Computed values

Calculations on monoclinic Pb7Na2Cs6Sb (No. 8) (middle pair) with HSE (remark: doubtful: it includes the strain energy of another functional's geometry) yield an interaction energy of the pair (negative for attraction) of -0.377 eV.